Simulation summary

an O vacancy with added 2 F near the interface of amorphous SiO2 on amorphous InGaZnO4 (model 2), 1.3 Å into the amorphous InGaZnO4 from interface 2
functional: HSE06
remark: one site in one model; shallow levels aren't counted
stable charge state across the a-InGaZnO4 band gap: 0.00 e